DFT results

* amorphous WO3 with 4.1 OH per nm² (a model of tungsten's native oxide), carrying the product of Mo(C6H6)2 → Mo(C6H6)* + C6H6, reaction Mo(C6H6)* + H2 → MoH(C6H6)* + H* (with that H on an atom that held the fragment), 10 Pa gas pressure, 1.46 nm² cell: transition-state theory on optB88-vdW//r²SCAN+rVV10 (remark: not checked against measurements; a higher saddle may lie on the way; a lower path may exist; a spin crossing wasn't calculated; its electronic state is in doubt; one patch of a glass that a learned potential made; the precursor's own reaction is doubtful; with estimated vibrations) log10 of the rate constant of the reaction from the adsorbed state in s⁻¹ (250 °C) 4.4
* bare Ru(0001), reaction [C8H20NSi]* + HfCp(NMe2)3 → NMe2* + [C8H20NSi]Hf(C5H5)(NMe2)2* (HfCp(NMe2)3 = (cyclopentadienyl)tris(dimethylamido)hafnium) at a full inhibitor layer of butyl(dimethylamino)dimethylsilane (bound by SiMe2(nBu)(NMe2) → SiC8H20N* + ½ H2; 1.9 per nm²), 1.57 nm² cell, gas at 10 Pa: transition-state theory on optB88-vdW//r²SCAN+rVV10 (remark: not checked against measurements; from a constrained structure, not a true saddle; with estimated vibrations) log10 of the rate constant of the reaction from the adsorbed state in s⁻¹ (250 °C) -17.8
* W (110), bare, reaction ZrCp(NMe2)3 → Zr(C5H5)(NMe2)2* + NMe2* (ZrCp(NMe2)3 = (cyclopentadienyl)tris(dimethylamido)zirconium) at a full inhibitor layer of (dimethylamino)trimethylsilane (bound by SiMe3(NMe2) → SiC5H14N* + ½ H2; 2.0 per nm²), 10 Pa gas pressure, 1.48 nm² cell: transition-state theory on rev-vdW-DF2//r²SCAN+rVV10 (remark: not checked against measurements; an unconfirmed saddle; the inhibitors move aside, over an unknown barrier; with estimated vibrations) log10 of the rate constant of the reaction from the adsorbed state in s⁻¹ (250 °C) -18.3
* amorphous MoO3 with an OH density of 4.1 nm⁻², as a model of native Mo oxide, reaction O-[C6H11]* + Ru(EtCp)2 → O-Ru(EtCp)* + [C6H11]EtCp (Ru(EtCp)2 = bis(ethylcyclopentadienyl)ruthenium) at a full inhibitor layer of 3-hexyne (bound by hexyne + H* → C6H11*; 2.7 per nm²), less one molecule per cell,, 10 Pa gas pressure, 1.46 nm² cell: transition-state theory on HSE06-D3(BJ)//r²SCAN+rVV10 (remark: not checked against measurements; one patch of a glass that a learned potential made; with estimated vibrations) log10 of the rate constant of the reaction from the adsorbed state in s⁻¹ (250 °C) -28.5
* a-Al2O3 slab with 7.2 surface OH per nm², reaction Ru(dmpd)2 → Ru(dmpd)* + dmpd* (Ru(dmpd)2 = bis(2,4-dimethylpentadienyl)ruthenium), 10 Pa gas pressure, 2.22 nm² cell: transition-state theory on HSE06-D3(BJ)//r²SCAN+rVV10 (remark: r2SCAN+rVV10 missed its lab check on sticking probabilities; a higher saddle may lie on the way; an approximate top, which may be no true saddle; one patch of a glass that a learned potential made; other bonds change too; the slab has a lower form; with estimated vibrations) log10 of the rate constant of the reaction from the adsorbed state in s⁻¹ (250 °C) -13.8
* aminated monoclinic HfO2(001), with 3.8 bridging NH2 and 3.8 bridging OH per nm², reaction N-H* + HfCl4 → N-HfCl3* + HCl at a full inhibitor layer of aniline (bound by aniline + NH2* → C6H6N* + NH3; 3.8 per nm²), less one molecule per cell,, 1.06 nm² cell, gas at 10 Pa: transition-state theory on optB88-vdW//r²SCAN+rVV10 (remark: not checked against measurements; the slab has a lower form; with estimated vibrations) log10 of the rate constant of the reaction from the adsorbed state in s⁻¹ (250 °C) -0.4
* native oxide of Co metal (wurtzite CoO(0001) model, 5.7 bridging OH groups per nm²), reaction Mo(cht)(CO)3 → Mo(cht)(CO)2* + CO (Mo(cht)(CO)3 = tricarbonyl(cycloheptatriene)molybdenum), 10 Pa gas pressure, 1.40 nm² cell: transition-state theory on HSE06-D3(BJ)//r²SCAN+rVV10 (remark: r2SCAN+rVV10 missed its lab check on sticking probabilities; an approximate top, which may be no true saddle; includes a rearrangement of the surface; the adsorbed molecule has a nearly broken bond; the saddle may be that of another motion) log10 of the rate constant of the reaction from the adsorbed state in s⁻¹ (250 °C) -6.1
* Si0.5Ge0.5(100)-(2×1), with one H on each dimer atom, reaction Si-H* + Hf(NEtMe)4 → Si-NEtMe* + HfH(NEtMe)3 (Hf(NEtMe)4 = tetrakis(ethylmethylamido)hafnium), 1.22 nm² cell, gas at 10 Pa: transition-state theory on HSE06-D3(BJ)//r²SCAN+rVV10 (remark: r2SCAN+rVV10 missed its lab check on sticking probabilities; a lower path may exist; crowded by its periodic images; one random arrangement of the alloy; with estimated vibrations) log10 of the rate constant of the reaction from the adsorbed state in s⁻¹ (250 °C) 3.6